First-principles data

According to r²SCAN+rVV10, the reaction hexyne → C6H9* + H* (by C-H scission; hexyne = 3-hexyne) on bare tungsten(110) (1.13 nm² surface unit cell) has an atoms-in-molecules (AIM) charge of the reacting W atom at the transition state of 0.47 e, an atoms-in-molecules (AIM) charge of the reacting C atom at the transition state of -0.07 e and an atoms-in-molecules (AIM) charge of the reacting H atom at the transition state of -0.21 e.